Simulation summary

We ran optB88-vdW//rev-vdW-DF2 on the surface reaction BH₃_ads → BH₂_ads + H_ads on single-crystal Ni(111) (remark: the same calculation in rev-vdW-DF2 missed its lab check) and found that its forward activation barrier from the adsorbed reactant is 0.26 eV and its transition-state energy referenced to the vapor-phase reactant is -1.85 eV.
When tetragonal (P42/nmc) ZrO2 (clamped to the polar phase's (111) plane at +3% biaxial strain, in its own lowest orientation) is calculated with PBEsol (remark: not checked against measurements; the tetragonal cell is distorted, and is tetragonal only on average; the atoms moved further after the cell was relaxed, which leaves some stress), the one third of the trace of the optical dielectric tensor is 5.36.
We ran r²SCAN-D4//ωB97X-D3(BJ) on the gas-phase dissociative ionization e⁻ + Hf(OMe)3 → Hf(OMe)2⁺ + OCH3 + 2 e⁻ (remark: not checked against measurements) and found that its Eth (thermochemical, 0 K) is 10.92 eV.
When intact adsorbed pyridine on pristine α-Al₂O₃(0001) (areal coverage of 0.73 per square nanometer) is calculated with r²SCAN on r²SCAN+rVV10 geometries, the adsorbate-induced vacuum level shift relative to the adsorbate-free surface is -1.19 eV.
When an In atom (bonded to 5 O; to 6 O without the defect; 2.64 Å from the defect) at an O vacancy (charge 0; the missing O was bonded to 3 In and 1 Zn; nearest metals Zn at 1.7 Å, In at 1.8 Å, In at 2.6 Å, In at 3.1 Å and In at 3.3 Å) in amorphous InGaZnO₄ generated with a cooling rate of 3 K/ps is calculated with r2SCAN (remark: not checked against measurements; a learned potential made the glass; with the core hole its sign may differ), the initial-state In 1s binding energy relative to the average for indium in the defect-free film is 0.35 eV and the In 1s binding energy shift in the initial-state approximation, relative to the same atom without the defect is -0.02 eV.
We ran DD-r²SCAN on a Sb dopant on a N site (SbN) in gallium nitride (GaN) (total spin moment of 1 μB in the +1 charge state and 0 μB in the 0 charge state) (remark: such values missed their lab check) and found that its lattice relaxation energy in charge state +1, starting from the relaxed structure of charge state 0 is 0.48 eV, its S (q = +1, from the q = 0 geometry) is 11, its effective phonon energy ħΩ in charge state +1, along the +1/0 configuration coordinate is 36 meV, its lattice relaxation energy in charge state 0, starting from the relaxed structure of charge state +1 is 0.53 eV, its S (q = 0, from the q = +1 geometry) is 11 and its effective phonon energy ħΩ in charge state 0, along the +1/0 configuration coordinate is 40 meV.
When Ga migration by the vacancy mechanism in wurtzite AlN in P63mc (path: the lowest for long-range travel within one plane, on Al's site, paired with a vacancy of Al, charge -3) is calculated with PBEsol (remark: not checked against measurements), the migration barrier is 2.01 eV.
We ran LAK on r²SCAN geometries on a Zn atom (bonded to 4 O; 2.00 Å from the defect) at an O vacancy (charge 0; the missing O was bonded to 2 In and 1 Zn; nearest metals In at 1.7 Å, Zn at 2.0 Å, In at 2.2 Å, In at 3.1 Å and Zn at 3.8 Å) in a-In-Zn-O (cation ratio In:Zn = 1:1) (remark: such values missed their lab check; a learned potential made the glass) and found that its ⁶⁷Zn quadrupolar coupling constant C_Q is -23.4 MHz.